Task: estimate the GGA-PBEsol result for ZrV4Mo (F-43m).
Answer: lowest optical phonon at the zone centre (negative if imaginary) 173.6 cm⁻¹

Task: estimate the GGA-PBEsol result for LaMn2Ga2 (I4/mmm) (remark: not the ground state).
Answer: lowest optical phonon at the zone centre (negative if imaginary) 112.3 cm⁻¹

Q: What does r2SCANh give for BeHg3S2Se2 (Fmm2) (under biaxial strain of -2% in the (001) plane)?
A: The calculated band gap is 1.03 eV.

Task: estimate the HSE result for Pd5Cd (P4/mmm).
Answer: volume 15.7 Å³/atom

Task: estimate the PBE0 result for HfS2 (R-3m) (under uniaxial strain of -1% in the [0001] direction).
Answer: calculated smallest direct gap 3.727 eV

Task: estimate the HSE result for Cu2NiSiO4 (P2/m) (under uniaxial strain of -1.6% in the [001] direction).
Answer: lattice constant a 5.111 Å, lattice constant b 2.821 Å, lattice constant c 5.813 Å, density 5.756 g/cm³, mean distance to the nearest neighbour 1.827 Å and shortest distance from Cu to its first shell of neighbours 1.841 Å

Task: estimate the HSE result for Pb3SeTe2 (Immm) (under biaxial strain of +1% in the (001) plane).
Answer: longest distance from Se to its first shell of neighbours 3.242 Å and strain normal to the (001) plane -0.688 %

Q: What does PET-MAD-S 1.6 (machine-learned potential) give for Ti2Rh (I4/mmm) (under uniaxial strain of -1% in the [001] direction) (remark: without LO-TO splitting)?
A: The top optical phonon is 336 cm-1.

Task: estimate the GGA-PBEsol result for TaNb2Ti2N5 (P3m1) (constrained to the TaNb2V2N5 lattice).
Answer: mean distance to the nearest neighbour 2.143 Å and mean distance from the Ti site to its 6 nearest neighbours 2.129 Å

Task: estimate the GGA-PBEsol result for AuLi (I41/amd).
Answer: volume 15.1 Å³/atom

Task: estimate the LDA result for Ti6Ga2O (P-3m1).
Answer: volume 13.9 Å³/atom

Q: What does GGA-PBEsol give for Ti3RuCd2 (P4/mmm)?
A: The calculated band gap is 0.00 eV.

Task: estimate the HISS result for Ga7As4Sb3 (R3m).
Answer: calculated band gap 0.57 eV

Task: estimate the r²SCAN result for NbPt2Ag (P4/mmm).
Answer: energy of formation -0.36 eV/atom

Task: estimate the GGA-PBEsol result for Mg2Sc2Ni (I4/mmm) (biaxially strained by +2% in the (001) plane, cell otherwise fixed).
Answer: lowest optical phonon at the zone centre (negative if imaginary) 109.7 cm⁻¹

Task: estimate the GGA-PBEsol result for MgAu2Sn (Pm) (remark: without LO-TO splitting).
Answer: top optical phonon 204 cm-1